DFT results

r²SCAN+rVV10 gives CdNa2Se2 in Cmc2_1 a magnetization M of 0.00 μ_B/atom.

r²SCAN+U predicts that Co2Li2O12S3 in P1 has a ρ_calc of 2.82 g/cm³ and a decomposition energy ΔEd (compound minus competing phases) of 43 meV per atom.

r2SCAN gives NiO5PV in C2/c a transport spin polarization for the optimal current direction of 0.0 %, a largest altermagnetic band splitting of 0.00 eV, an average AM spin splitting of 0.000 eV and an energy by which the lowest altermagnetic ordering is favored over its best non-AM competitor of -11.7 meV per magnetic atom.

HSE06 predicts that CsNaZrF6 in Cmc21 has a theoretical direct band gap of 9.23 eV.

r²SCAN+U+rVV10 predicts that KMnPO4·H2O in Pmn21 has a cell volume per atom of 11.3 Å3/atom.

PBE predicts that Fe4Ga4Mn4Y in I4/mmm has a ρ_calc of 7.39 g/cm³, a decomposition energy ΔEd (compound minus competing phases) of 119 meV per atom, a crystal binding energy relative to isolated atoms of 3.96 eV atom⁻¹ and a total DOS at the Fermi energy of 0.85 per eV per atom.

HSE06 gives BaLi2Te2 in Pnma a theoretical band gap of 2.43 eV.

r²SCAN+U predicts that MnO8P2Sr in P-3 has a ρ_calc of 3.90 g/cm³ and a decomposition energy ΔEd (compound minus competing phases) of 16 meV per atom.

r²SCAN+D4 predicts that ClIrTe in Pmmn has a formation enthalpy of -0.46 eV atom⁻¹.

PBE gives MoNiP8 in P-31c a shear modulus G of 105 GPa and a tensile modulus of 252 GPa.

PBE predicts that P in I-43d has a formation enthalpy of 0.45 eV atom⁻¹. Experimentally, P (red) has a formation enthalpy of -0.182 eV/atom (298.15 K).

LAK gives KLi2P in Pmmn a cell volume per atom of 21.3 Å3/atom.

r2SCAN gives Cd3I3P in Pm a formation enthalpy of -0.55 eV atom⁻¹.

r²SCAN, of the electrons alone, at long wavelengths predicts that Hf2LaS6Tl in Pmc2_1 has a n of 2.937 and a birefringence Δn of 0.064.

r2SCAN gives Fe2Li9Pd9 in P4mm (remark: the magnetic order is undecided) a maximum local magnetic moment of 3.21 μ_B, a μ_0M_s of 0.30 T, a magnitude of the spin polarization at the Fermi level of 38 % and a min(E_non-FM) − EFM of 1 meV per magnetic atom.

r2SCAN gives PdSiV6 in Pm-3 a magnetization M of 0.30 μ_B/atom.

PBEsol gives ordered FeGa0.5Al0.5 in Fm-3m a ρ_calc of 7.49 g/cm³ and a total DOS at the Fermi energy of 1.00 per eV per atom.

r²SCAN+rVV10 gives CdI3Li in R3m a ρ_calc of 4.85 g/cm³, a decomposition energy ΔEd (compound minus competing phases) of 45 meV per atom and a crystal binding energy relative to isolated atoms of 2.39 eV atom⁻¹.

r2SCAN gives ordered NiSb1.5As1.5 in R-3 a formation enthalpy of -0.14 eV atom⁻¹.

r²SCAN+U gives Co9O10 in P2 a maximum local magnetic moment of 2.70 μ_B, a μ_0M_s of 0.00 T and a min(E_non-FM) − EFM of -107 meV per magnetic atom.

r²SCAN+rVV10 predicts that NaCaGaN2 in Ima2 has a ρ_calc of 3.85 g/cm³ and a crystal binding energy relative to isolated atoms of 3.81 eV atom⁻¹.

r²SCAN+rVV10 predicts that Ba3N2O12Si6 in P-3 has a cell volume per atom of 13.6 Å3/atom.

r²SCAN+rVV10 gives In2O6Te in P321 a formation enthalpy of -1.65 eV atom⁻¹.

r2SCAN gives HfFeGe in Pnma a formation enthalpy of -0.56 eV atom⁻¹.